DFT results

SCAN gives ScInN2 (P4/nmm) a me* of 0.35 mₑ.

vdW-DF-C09 predicts that MoRuAu (Fmm2) has a density of electronic states g(E) within roughly 0.4 eV on either side of the Fermi level of 0.806 states/eV per atom.

PBEsol predicts that Sc6InN7 (I4/mmm) (remark: without LO-TO splitting) has an ω_max(Γ) of 617 cm⁻¹.

PBEsol+D3(BJ) gives MgZn5S4Se2 (P3m1) (-1% biaxial strain in the (0001) plane) a calculated band gap of 1.90 eV.

HSE06 gives CaNi₃B (P4mm) a bulk elastic modulus of 131 GPa.

r2SCAN gives BaLaZr2O5 (P4/mmm) a density of electronic states g(E) within roughly 0.2 eV on either side of the Fermi level of 0.203 states/eV per atom.

r2SCAN predicts that BaLa (P6̄m2) has a ΔHf of 0.22 eV per atom.

LDA predicts that Sn2Se3 (R-3m) has a lowest zone-center optical phonon frequency (negative if imaginary) of 54.16 cm⁻¹.

rVV10 predicts that I₈Br₃Cl (P1) has a bulk elastic modulus of 12 GPa.

PBEsol gives LaAuZnSb₂ (P3m1) a bulk elastic modulus of 59 GPa.

PBEsol gives Ba₂Pb₂As₂O (I4/mmm) (on the lattice of Ba2Ca2As2O) a density of electronic states g(E) within roughly 0.2 eV on either side of the Fermi level of 0.135 states/eV per atom.

HSE06 gives TaIr (Cmmm) (on the lattice of VIr) (remark: without LO-TO splitting) an ω_max(Γ) of 281 cm⁻¹.

r2SCAN gives Pb₃CdSe₂Te₂ (R3m) (remark: without LO-TO splitting) an ω_max(Γ) of 144 cm⁻¹.

HISS predicts that Sr₂AuO₄ (I4/mmm) has a lowest zone-center optical phonon frequency (negative if imaginary) of 81.42 cm⁻¹.

r2SCAN gives Pb5S4Se (R3m) a volume per atom of 29.6 Å3/atom.

PBEsol gives W₄V₂CN₅ (P3m1) (on the lattice of Nb4V2CN5) a density of electronic states g(E) within roughly 0.4 eV on either side of the Fermi level of 0.514 states/eV per atom.

r2SCAN predicts that SrAuIn₂Ge (I4mm) has a volume per atom of 24.6 Å3/atom.

PBEsol gives PdAl2Se4 (I-42m) a calculated band gap of 0.00 eV.

MACE-MPA-0+D3(BJ) (machine-learned potential) gives SrZrP2O8 (C2/m) a lowest zone-center optical phonon frequency (negative if imaginary) of -53.30 cm⁻¹.

PET-OMat-S (machine-learned potential) predicts that Y4Co4Si3Ge (I4mm) has a volume per atom of 17.6 Å3/atom.

PBEsol+DMFT predicts that Pt2Mo-type VNi₂ has a largest screened d-shell local moment in the paramagnetic phase of 0.227 Bohr magnetons, a highest instantaneous on-site magnetic moment of the d electrons of 1.899 Bohr magnetons and a m*/m_band of 1.393.

rigid-ion Morse (force field) predicts that ZrTi₂O₆ (Cm) (at 10 GPa) (remark: doubtful) has a volume per atom of 11.2 Å3/atom.

LDA gives In₂AlPSb₂ (I4̄m2) a lowest zone-center optical phonon frequency (negative if imaginary) of 49.84 cm⁻¹.

optB88-vdW predicts that Hg₄SeSPo₂ (I4̄) has a volume per atom of 34.7 Å3/atom.